Pd$_{12}$Mo (Im-3, cubic), (0 0 1) face, 7.3 Å film
functional: WC
DOS near E$_{F}$ (about ±0.2 eV): 1.098 states/eV per atom

InAgSe$_{2}$ (R-3m, rhombohedral)
functional: TM
DOS near E$_{F}$ (about ±0.4 eV): 0.310 states/eV per atom